{"compound": "Cu2GaS3", "space_group": "Cm", "method": "PBEsol", "electronic density of states near the Fermi level (within about 0.4 eV) [states/eV per atom]": 0.476, "Γ-point frequency of the computational cell's topmost phonon branch [cm^-1]": 362.8}
{"compound": "NbCrBa2S5O", "space_group": "I4mm", "method": "PBEsol", "remark": "not the ground state", "electronic density of states near the Fermi level (within about 0.4 eV) [states/eV per atom]": 0.308, "spin polarisation in the vicinity of the Fermi level [%]": 34.03, "Γ-point frequency of the computational cell's topmost phonon branch [cm^-1]": 608.0, "largest single-site spin moment (m_max) [μ_B]": 2.358}
{"compound": "PdAuNiCr", "space_group": "Pmmm", "method": "r2SCAN", "electronic density of states near the Fermi level (within about 0.4 eV) [states/eV per atom]": 0.922, "spin polarisation in the vicinity of the Fermi level [%]": 78.60, "Γ-point frequency of the computational cell's topmost phonon branch [cm^-1]": 259.0, "largest single-site spin moment (m_max) [μ_B]": 3.521, "mixing energy relative to CrAu2Pd and CrNi2Pd in the P4/mmm structure [meV atom⁻¹]": 36.80}
{"compound": "SnInAg4", "space_group": "Amm2", "method": "HSE06", "electronic density of states near the Fermi level (within about 0.4 eV) [states/eV per atom]": 0.218, "mixing energy relative to Ag2In and Ag2Sn in the Cmcm structure [meV atom⁻¹]": -8.140}
{"compound": "Al6Cu2Nb3Ti", "space_group": "R3m", "method": "r²SCAN+D3(BJ)-ATM", "electronic density of states near the Fermi level (within about 0.4 eV) [states/eV per atom]": 0.450, "mixing energy relative to Nb2CuAl3 and Ti2CuAl3 in the R-3m structure [meV atom⁻¹]": 8.063}
{"compound": "CaMgAg2", "space_group": "C2/m", "method": "PBEsol", "electronic density of states near the Fermi level (within about 0.4 eV) [states/eV per atom]": 0.476, "Γ-point frequency of the computational cell's topmost phonon branch [cm^-1]": 243.7}
{"compound": "CoNi3Si8", "space_group": "Pm-3m", "system": "-1.5% uniaxial strain along [110]", "method": "HISS", "electronic density of states near the Fermi level (within about 0.4 eV) [states/eV per atom]": 0.093}
{"compound": "ZrLaGe", "space_group": "Fmmm", "method": "r2SCAN", "electronic density of states near the Fermi level (within about 0.4 eV) [states/eV per atom]": 1.199}
{"compound": "ordered Mg2.5Cd0.5Pt2Au", "space_group": "I4/mmm", "method": "r²SCAN+rVV10", "electronic density of states near the Fermi level (within about 0.4 eV) [states/eV per atom]": 0.238}
{"compound": "ordered Mg0.5Hg0.5Se", "space_group": "P4/mmm", "method": "HSE06", "electronic density of states near the Fermi level (within about 0.4 eV) [states/eV per atom]": 0.182, "Γ-point frequency of the computational cell's topmost phonon branch [cm^-1]": 171.8, "mixing energy relative to MgSe and HgSe in the Fm-3m structure [meV atom⁻¹]": 33.76}
{"compound": "ZnZrSc4", "space_group": "P4/mmm", "method": "LDA (VWN)", "electronic density of states near the Fermi level (within about 0.4 eV) [states/eV per atom]": 1.369}
{"compound": "Ge2SiC", "space_group": "P3m1", "method": "HSE06", "electronic density of states near the Fermi level (within about 0.4 eV) [states/eV per atom]": 0.078}
{"compound": "SnTiNb2S8", "space_group": "P-1", "system": "-1.5% uniaxial strain parallel to [001]", "method": "mTASK", "electronic density of states near the Fermi level (within about 0.4 eV) [states/eV per atom]": 0.389}
{"compound": "Ga7AlN5As3", "space_group": "P3m1", "system": "-4.5% biaxial strain in the (0001) plane, other dimensions held", "method": "HSE06", "electronic density of states near the Fermi level (within about 0.4 eV) [states/eV per atom]": 0.054, "ΔE vs. the undeformed cell [meV atom⁻¹]": 62.00, "mean biaxial stress (tension positive) [GPa]": -16.27}
{"compound": "SnAu3AgSb", "space_group": "Pmm2", "method": "WC", "electronic density of states near the Fermi level (within about 0.4 eV) [states/eV per atom]": 0.325}
{"compound": "PbRh4Mg4Si3", "space_group": "I4mm", "method": "r²SCAN+SOC", "electronic density of states near the Fermi level (within about 0.4 eV) [states/eV per atom]": 0.399}